r2SCAN run on NaFe2TiO6 (C2) finished: computed least direct gap = 0.93 eV